We ran MS-PBEl on an Ir substitutional on Rh in RhInBi (F-43m) (substituted fraction x = 1/8) (remark: doubtful: it includes the strain energy of another functional's geometry) and found that its ΔE_sub is 0.65 eV.
We ran TM on a Se substitutional on Sb (site 3 of 3) in Ga4AlSb5 (F222) (substituted fraction x = 1/15) (remark: doubtful: it includes the strain energy of another functional's geometry) and found that its ΔE_sub is -0.40 eV.
We ran DFT-PBEsol on a neutral In monovacancy (site 2 of 3) in In3Ga5P6As2 (R3m) (48-atom supercell) (remark: doubtful) and found that its net spin magnetic moment per cell is 0.246 μ_B and its largest single-site spin moment (m_max) is 0.062 μ_B.
When the HfVGe(001) surface (P4/nmm) (slab thickness = 14.4 Å) is calculated with MS0 (remark: doubtful: it includes the strain energy of another functional's geometry), the surface energy σ is 2.28 J/m2.